Simulation summary

Within SG4, the (100) surface of Ti4Nb4Rh (I4/mmm) (9.6 Å film) is found to have an electronic DOS in a window of about ±0.2 eV centered on the Fermi energy of 1.192 states/eV per atom.